First-principles data

Task: estimate the GGA-PBEsol result for trigonal RaAs2O6 (#162).
Answer: bulk modulus B_0 112 GPa

Q: What does rVV10 give for TiVS4 (P2/m)?
A: The bulk modulus B_0 is 42 GPa.

Task: estimate the optB88-vdW result for tetragonal Sc2CuLiS4 (#121).
Answer: bulk modulus B_0 54 GPa

Q: What does MACE-MPA-0 (machine-learned potential) give for tetragonal LiNaSeO4 (#82)?
A: The bulk modulus B_0 is 33 GPa.

Task: estimate the PET-OMAD-S (machine-learned potential) result for tetragonal Al6PtBa (#123).
Answer: bulk modulus B_0 71 GPa

Q: What does PET-MAD-S 1.6+D3(BJ) (machine-learned potential) give for MgZnCd2STe3 (Pm)?
A: The bulk modulus B_0 is 45 GPa.

Task: estimate the PET-OMat-S (machine-learned potential) result for cubic Al2AgTi (#225).
Answer: bulk modulus B_0 98 GPa

Q: What does MACE-MPA-0 (machine-learned potential) give for monoclinic Cu2Ni3Co (#10)?
A: The bulk modulus B_0 is 174 GPa.